DFT results

DFT-r2SCAN predicts that La2Zn4AlGa3 (C222) (remark: doubtful) has a D(E) averaged from about 0.2 eV below to about 0.2 eV above EF of 0.330 states/eV per atom.
DFT-r2SCAN predicts that W2VHf (#65) has a D(E) averaged from about 0.2 eV below to about 0.2 eV above EF of 0.902 states/eV per atom, a Fermi velocity averaged over the Fermi surface of 4.344 10⁵ m/s, a free-carrier plasma energy averaged over all directions of 6.305 eV and an orientationally averaged ρλ figure of merit of 7.069 10⁻¹⁶ Ω m².
DFT-HSE06 predicts that Sc5C (R-3m) has a D(E) averaged from about 0.2 eV below to about 0.2 eV above EF of 1.019 states/eV per atom.
LDA (VWN) gives CuRhZrSc (#216) ((001)-plane biaxial strain: +2.25%, cell clamped out of plane) a D(E) averaged from about 0.2 eV below to about 0.2 eV above EF of 0.804 states/eV per atom and a Fermi velocity averaged over the Fermi surface of 3.698 10⁵ m/s.
MS-PBEl predicts that Ru2HfP2 (#139) has a D(E) averaged from about 0.2 eV below to about 0.2 eV above EF of 0.325 states/eV per atom.
r2SCAN+SOC gives Ti2Ge (#129) a D(E) averaged from about 0.2 eV below to about 0.2 eV above EF of 0.845 states/eV per atom and an energy per atom referenced to the P-62m structure of 35.30 meV per atom.
rVV10 gives W2C3 (#194) a D(E) averaged from about 0.2 eV below to about 0.2 eV above EF of 0.158 states/eV per atom.
DFT-HSE06 predicts that Ni2RhZr3 (#123) (remark: doubtful: this method may have relaxed the cell to another structure than the given one) has a D(E) averaged from about 0.2 eV below to about 0.2 eV above EF of 0.687 states/eV per atom.
WC gives LaIrAl (P-62m) a D(E) averaged from about 0.2 eV below to about 0.2 eV above EF of 0.755 states/eV per atom.
DFT-HSE06 gives Sc3CuGaAl2Ge2 (Amm2) a D(E) averaged from about 0.2 eV below to about 0.2 eV above EF of 0.379 states/eV per atom.
WC predicts that BiAgPb (#186) (constrained to the CdAgBi lattice) has a D(E) averaged from about 0.2 eV below to about 0.2 eV above EF of 0.356 states/eV per atom.
rMS-RPBEl predicts that ZnAgHf4 (#123) has a D(E) averaged from about 0.2 eV below to about 0.2 eV above EF of 0.600 states/eV per atom.